Computed values

DFT (r2SCAN) run on monoclinic LiAcP₄O₁₂ (space group C2/c) finished: mean Bader charge (Li) = 0.91 e, mean Bader charge (Ac) = 2.49 e, mean Bader charge (P) = 3.88 e, mean Bader charge (O) = -1.58 e
DFT (r2SCAN) run on Sc2RhGa2 (space group C2/m) finished: field gradient Vzz (Rh) = -7.87 ×10²¹ V/m², field gradient's asymmetry (Rh) = 0.45